Simulation summary

Crystal & Case & Functional & Remark & Solute segregation energy from the preferred site in bulk iridium (negative for binding) [eV] \\
\hline
H diffusion along the coincidence interface of Ir(111) with N-terminated TiN(111) & matched at 16:13 surface cells, rotated by 13.9°, TiN strained by 0.8% and 0.8% & r2SCAN meta-GGA & this method missed its lab check; an idealized interface & -1.16 \\
Si diffusion along the Σ5 (310)[001] symmetric tilt grain boundary in fcc Ir & - & DFT (PBEsol) & the same calculation in r2SCAN missed its lab check & -0.89 \\